Computed values

gas-phase dissociation FeCpH⁻ → FeCp + H⁻ by ωB97M-V//ωB97X-D3(BJ) (remark: not checked against measurements; a ground state's spin is unsure) → dissociation energy at 0 K 3.34 eV
wurtzite-type AlN with beryllium substituted on 16.7% and germanium on 16.7% of the cation sites, unstressed single-domain crystal, disorder represented by a single Al32Be8Ge8N48 quasirandom cell by HSE06 hybrid DFT (remark: the same calculation in r2SCAN+rVV10 missed its lab check) → piezoelectric strain constant d33 3.9 pm/V, piezoelectric strain constant d31 -1.6 pm/V, piezoelectric strain constant d15 -2.0 pm/V, effective thin-film piezoelectric constant d33,f, clamped in plane, along c 3.08 pm/V
amorphous form of InGaZnO4, O atom (bonded to 2 In, 1 Ga and 1 Zn; 3.33 Å from the defect) at interstitial H (charge -1; as a hydroxyl; nearest metals Zn at 2.3 Å, Ga at 2.4 Å, Zn at 2.6 Å, Ga at 2.7 Å and Zn at 2.7 Å) by HSE06 on r2SCAN geometries (remark: such values missed their lab check; a learned potential made the glass; the structure isn't a minimum in HSE06; it may ionize in a larger cell; metals trap two of the electrons, and in HSE06 such forms are almost never as stable as charge +1; includes a lasting rearrangement of the glass; the sign means little, as η is near 1) → NQCC C_Q for ¹⁷O -2.70 MHz
amorphous In-Ga-Zn oxide (In:Ga:Zn = 2:1:1), In atom (bonded to 6 O at 2.11 to 2.39 Å), defect-free, quenched sample 4 by r2SCAN with semicore states (remark: such values missed their lab check, which had only other elements; a learned potential made the glass; the sign means little, as η is near 1) → ¹¹⁵In quadrupolar coupling constant C_Q -178 MHz
amorphous Ga-Zn-O with Ga:Zn = 1:5, Ga atom (with a share of the trapped electrons; neighbours O at 1.84, 1.89 and 1.96 Å; nearest metal Zn at 2.35 Å; 3.86 Å from the defect) at interstitial H (charge -1; as a hydroxyl; nearest metals Zn at 2.4 Å, Zn at 2.4 Å, Zn at 2.4 Å, Ga at 2.9 Å and Zn at 2.9 Å) by LAK ΔSCF on r2SCAN geometries (remark: not checked against measurements; a learned potential made the glass; metals trap two of the electrons, and in HSE06 such forms are almost never as stable as charge +1; without the cell's charged background, about 0.2 eV higher per unit of positive charge) → ΔBE(Ga 2p) relative to the Ga mean in the defect-free film -0.83 eV
surface obtained by adding 3.4 HF units per nm² to clean Si(100) with p(2×2) dimer buckling, recoil ejection of F from the surface, outermost F atom with 1 F-Si bond to the surface, recoil along the outward surface normal, 1.18 nm² cell, 0 K by r2SCAN meta-GGA (remark: Bader's method divides the host's own bonds unreliably) → mean Bader charge on the bonded Si neighbors before the kick 0.78 e
wurtzite Al0.83Sc0.17N with In on 16.7% of the cation sites, stress-free, one quasi-random Al32Sc8In8N48 cell by r2SCAN+rVV10 → mean Born effective charge of Al, ⊥ c 2.61 e, mean Z*33 of Al (3 ∥ c) 2.70 e, mean Born effective charge of In, ⊥ c 2.67 e, mean Z*33 of In (3 ∥ c) 2.87 e, mean Born effective charge of Sc, ⊥ c 3.01 e, mean Z*33 of Sc (3 ∥ c) 3.28 e
crystalline Si3Ge (P-4m2) with 1.9×10²⁰ cm⁻³ of In impurities at 1.56% Ge-site occupancy, ordered alloy, neutral dopants in a periodic supercell, undoped r2SCAN lattice parameters, without SOC by TASK on r2SCAN geometries (remark: the same calculation in HSE06 missed its lab check) → optical m* (undoped host, RBA, same hole density p) 0.286 m₀, unscreened intraband plasma energy ħω_p of the dopant-free host with the Fermi level rigidly shifted to the same hole density 0.952 eV